Simulation summary

Mg(ClO2)2 (C2/c); r²SCAN+rVV10; density 2.69 g/cm³; energy above competing phases 239 meV/atom; cohesive energy 3.02 eV/atom